DFT results

near-interface As vacancy at Al2O3 on As-terminated GaAs(001), 9.4 Å into the GaAs from interface 1, the upper As-terminated (001) face of GaAs against Al2O3, at a site bonded to 4 Ga by HSE06 (remark: one site in one model; a metastable level; the defect moves or rebonds away from this site; not converged with the cell's size; this method missed its lab check; includes rebonding) → vertical level above valence band of GaAs (charge -2 to -1) 0.56 eV, relaxation energy after the vertical transition (charge -2 to -1) 0.67 eV, mass-weighted displacement ΔQ between the charge states (-1/-2) 17.1 amu^½ Å
P vacancy near the pseudomorphic In0.5Ga0.5P/GaAs(001) interface, z = 0.7 Å into In0.5Ga0.5P, with z = 0 at interface 1, site surrounded by 3 Ga and 1 In nearest neighbours by HSE06 (remark: one site in one model; this method missed its lab check) → vertical level above valence band of GaAs (charge +1 to 0) 1.13 eV, relaxation energy after the vertical transition (charge +1 to 0) 0.48 eV, vertical level above valence band of GaAs (charge 0 to +1) 0.25 eV, relaxation energy after the vertical transition (charge 0 to +1) 0.40 eV, mass-weighted displacement ΔQ between the charge states (+1/0) 7.1 amu^½ Å